TPSS predicts that CsAcSe2 (cesium actinium selenide) [#194] (-0.8% (11-20) biaxial strain) has a calculated band gap of 2.59 eV.